| crystal | case | theory | specific surface energy [J m⁻²] |
|---|---|---|---|
| WC-type ZrTe | (10-10) surface | r2SCAN+rVV10 | 1.50 |